{"compound": "HCOOH* → HCOO* + H* on Ir(211) with 1.6 hfac ligands per nm² preadsorbed", "system": "1.82 nm² cell, hfac: hexafluoroacetylacetonate", "method": "harmonic transition-state theory on RPBE//rev-vdW-DF2", "remark": "any barrier to entering the layer is left out", "base-10 logarithm of the reaction probability per incident gas molecule at 300 °C, if not blocked by the layer": -0.4}
{"compound": "the reaction HCOOH* → HCOO* + H* on Ru(10-15) precovered with 1.8 PhEt per nm²", "system": "1.69 nm² cell, PhEt: ethylbenzene", "method": "harmonic transition-state theory on optB88-vdW//rev-vdW-DF2", "remark": "the same calculation in rev-vdW-DF2 missed its lab check on clean surfaces' barriers; any barrier to entering the layer is left out", "base-10 logarithm of the reaction probability per incident gas molecule at 300 °C, if not blocked by the layer": 0.0}
{"compound": "reaction Rh(acac)(cod)* → Rh(acac)* + cod* on Rh(111) precovered with 5.7 NH per nm²", "system": "1.57 nm² cell, acac: acetylacetonate, cod: 1,5-cyclooctadiene", "method": "harmonic transition-state theory on r2SCAN+rVV10//rev-vdW-DF2", "remark": "the same calculation in rev-vdW-DF2 missed its lab check on clean surfaces' barriers; any barrier to entering the layer is left out; only an estimate, as no saddle converged; the slab's lower magnetic state isn't used; may be too fast, as any rise to the separated fragments isn't counted", "base-10 logarithm of the reaction probability per incident gas molecule at 300 °C, if not blocked by the layer": -7.6}
{"compound": "CH3OH* → CH2OH* + H* on Cp-precovered Mo(321) (2.4 Cp/nm²)", "system": "slab cell with a surface area of 1.67 nm²", "method": "harmonic transition-state theory on RPBE//rev-vdW-DF2", "remark": "the layer has a lower arrangement that the search missed; any barrier to entering the layer is left out", "base-10 logarithm of the reaction probability per incident gas molecule at 300 °C, if not blocked by the layer": -14.9}
{"compound": "dissociation of adsorbed AlH(CH3)2 into adsorbed AlH(CH3) and CH3 on Al-terminated Al3Ta(110) with 17.9 preadsorbed Ta atoms per nm²", "system": "slab cell with a surface area of 1.4 nm²", "method": "harmonic transition-state theory on rev-vdW-DF2", "remark": "this method missed its lab check on clean surfaces' barriers; the barrier may be too high, as the path starts above the reactants' lowest state; further bonds break past the saddle", "log10 of the reaction probability per gas-surface collision at 300 °C": 0.0}
{"compound": "SiCl4* dissociating to SiCl3* + Cl* on Co/Si-terminated CoSi(100) at 1.3 iPr-amd/nm²", "system": "1.56 nm² cell, iPr-amd: N,N'-diisopropylacetamidinate", "method": "harmonic transition-state theory on RPBE//rev-vdW-DF2", "remark": "any barrier to entering the layer is left out; DFT didn't follow the whole path; may be too fast, as any rise to the separated fragments isn't counted", "base-10 logarithm of the reaction probability per incident gas molecule at 300 °C, if not blocked by the layer": -21.6}
{"compound": "the reaction Ru(acac)2(CO)2* → Ru(acac)(CO)2* + acac* on Al-terminated RuAl(100) precovered with 1.9 acac per nm²", "system": "1.61 nm² cell, acac: acetylacetonate", "method": "harmonic transition-state theory on optB88-vdW//rev-vdW-DF2", "remark": "the same calculation in rev-vdW-DF2 missed its lab check on clean surfaces' barriers; the barrier may be far too high, as the path may not begin at the reactant's lowest pose; any barrier to entering the layer is left out; may be too fast, as any rise to the separated fragments isn't counted", "base-10 logarithm of the reaction probability per incident gas molecule at 300 °C, if not blocked by the layer": 0.0}